Formula; Symmetry; Case; Method; CBM depth below vacuum [eV]
(11-20)-oriented AuLa3SiS7 surface; P6_3, No. 173; outermost layer half a layer of Au2Si2S2, subsurface S, from the bulk band edges; HSE06; 3.7